DFT results

InGaZnO4 in the amorphous state, O atom (bonded to 1 In, 2 Ga and 1 Zn; 3.45 Å from the defect) at interstitial H (charge +1; as a hydroxyl; nearest metals Zn at 2.2 Å, Zn at 2.4 Å, Zn at 2.7 Å, In at 2.7 Å and In at 2.9 Å); LAK on r2SCAN geometries (remark: such values missed their lab check; a learned potential made the glass); ¹⁷O quadrupole coupling constant (C_Q) -2.67 MHz